Computed values

* dissociative electron attachment to gas-phase SiF₄(NH₃) producing SiF₄⁻ and NH₃: B2GP-PLYP-D3(BJ)//ωB97X-D3(BJ) (remark: not checked against measurements) reaction threshold energy from thermochemistry at 0 K 0.69 eV